Computed values

Compound; Symmetry; Case; Method; Remark; Result
Hf5ZnSb3; P63/mcm; r²SCAN geometry; r²SCAN; -; "ballistic conductance per area (across the (0001) plane) 0.286 ×10¹⁵ S/m²; ballistic conductance per area (across the (10-10) plane) 0.271 ×10¹⁵ S/m²; ballistic conductance per area (across the (11-20) plane) 0.272 ×10¹⁵ S/m²; ballistic conductance per area (across the (10-11) plane) 0.298 ×10¹⁵ S/m²"
Hf2Ni; I4/mcm; r²SCAN geometry; r²SCAN; -; "ballistic conductance per area (across the (001) plane) 0.289 ×10¹⁵ S/m²; ballistic conductance per area (across the (100) plane) 0.244 ×10¹⁵ S/m²; ballistic conductance per area (across the (110) plane) 0.227 ×10¹⁵ S/m²; ballistic conductance per area (across the (101) plane) 0.275 ×10¹⁵ S/m²; ballistic conductance per area (across the (111) plane) 0.264 ×10¹⁵ S/m²"
AuAl; P21/m; -; TASK; not checked against measurements; "ballistic conductance per area (across the (001) plane) 0.635 ×10¹⁵ S/m²; ballistic conductance per area (across the (100) plane) 0.405 ×10¹⁵ S/m²; ballistic conductance per area (across the (010) plane) 0.475 ×10¹⁵ S/m²; ballistic conductance per area (across the (110) plane) 0.488 ×10¹⁵ S/m²; ballistic conductance per area (across the (101) plane) 0.559 ×10¹⁵ S/m²; ballistic conductance per area (across the (011) plane) 0.550 ×10¹⁵ S/m²"
AuCd3; P63cm; r²SCAN geometry; r²SCAN; -; "ballistic conductance per area (across the (0001) plane) 0.413 ×10¹⁵ S/m²; ballistic conductance per area (across the (10-10) plane) 0.474 ×10¹⁵ S/m²; ballistic conductance per area (across the (11-20) plane) 0.488 ×10¹⁵ S/m²; ballistic conductance per area (across the (10-11) plane) 0.474 ×10¹⁵ S/m²"
HfPtGa; P-62c; r2SCAN structure; LAK; -; "ballistic conductance per area (across the (0001) plane) 0.299 ×10¹⁵ S/m²; ballistic conductance per area (across the (10-10) plane) 0.113 ×10¹⁵ S/m²; ballistic conductance per area (across the (11-20) plane) 0.117 ×10¹⁵ S/m²; ballistic conductance per area (across the (10-11) plane) 0.214 ×10¹⁵ S/m²"
Zr2InN; P63/mmc; r²SCAN geometry; r2SCAN with spin–orbit coupling; -; "ballistic conductance per area (across the (0001) plane) 0.400 ×10¹⁵ S/m²; ballistic conductance per area (across the (10-10) plane) 0.380 ×10¹⁵ S/m²; ballistic conductance per area (across the (11-20) plane) 0.379 ×10¹⁵ S/m²; ballistic conductance per area (across the (10-11) plane) 0.389 ×10¹⁵ S/m²"
Nb5Te4; I4/m; r²SCAN geometry; HSE06; -; "ballistic conductance per area (across the (001) plane) 0.398 ×10¹⁵ S/m²; ballistic conductance per area (across the (100) plane) 0.269 ×10¹⁵ S/m²; ballistic conductance per area (across the (110) plane) 0.271 ×10¹⁵ S/m²; ballistic conductance per area (across the (101) plane) 0.385 ×10¹⁵ S/m²; ballistic conductance per area (across the (111) plane) 0.375 ×10¹⁵ S/m²"
Ba2NiSi3; P-62m; r²SCAN geometry; r2SCAN with spin–orbit coupling; -; "ballistic conductance per area (across the (0001) plane) 0.413 ×10¹⁵ S/m²; ballistic conductance per area (across the (10-10) plane) 0.119 ×10¹⁵ S/m²; ballistic conductance per area (across the (11-20) plane) 0.120 ×10¹⁵ S/m²; ballistic conductance per area (across the (10-11) plane) 0.389 ×10¹⁵ S/m²"
L21 Pd2HfAl; -; r²SCAN geometry; GGA-PBEsol; the lattice has imaginary phonons at 295 K in one or more functionals; "ballistic conductance per area (across the (001) plane) 0.604 ×10¹⁵ S/m²; ballistic conductance per area (across the (110) plane) 0.683 ×10¹⁵ S/m²; ballistic conductance per area (across the (111) plane) 0.737 ×10¹⁵ S/m²"
Chevrel-phase NaMo6Se8; -; r²SCAN geometry; GGA-PBEsol; -; "ballistic conductance per area (across the (0001) plane) 0.130 ×10¹⁵ S/m²; ballistic conductance per area (across the (10-10) plane) 0.184 ×10¹⁵ S/m²; ballistic conductance per area (across the (11-20) plane) 0.177 ×10¹⁵ S/m²; ballistic conductance per area (across the (10-11) plane) 0.160 ×10¹⁵ S/m²"
MgNiGe; Pnma; -; r2SCAN with spin–orbit coupling; not checked against measurements; "ballistic conductance per area (across the (111) plane) 0.588 ×10¹⁵ S/m²; ballistic conductance per area (mean over all planes) 0.533 ×10¹⁵ S/m²"
Ni2AuSn4; R-3m; r2SCAN structure; HSE06; -; "ballistic conductance per area (across the (0001) plane) 0.435 ×10¹⁵ S/m²; ballistic conductance per area (across the (10-10) plane) 0.688 ×10¹⁵ S/m²; ballistic conductance per area (across the (11-20) plane) 0.664 ×10¹⁵ S/m²; ballistic conductance per area (across the (10-11) plane) 0.686 ×10¹⁵ S/m²"